Simulation summary

rVV10 run on SrCaCr2O8 (C2/m) (remark: doubtful: it includes the strain energy of another functional's geometry) finished: energy of mixing from CaCrO4 and SrCrO4 in the Imma structure = -0.161 meV/atom